According to PBEsol+DMFT, Sn substituting for Bi in CoBiAsO5 [P-1] (1 in 4) has a long-time d-shell moment in the paramagnet (maximum over sites) of 2.864 μB and a largest equal-time local magnetic moment of any d shell of 2.893 μB. At the PBEsol+DMFT level, substitutional Zn on the vanadium site in kagome-staircase nickel orthovanadate (1 out of 4) shows a long-time d-shell moment in the paramagnet (maximum over sites) of 1.797 μB and a largest equal-time local magnetic moment of any d shell of 1.859 μB.